Calculations on W₂V₂S₅Se₃ [P3m1, No. 156] with PBE+D3(BJ) yield a ΔH<sub>f</sub> of -0.8 eV/atom.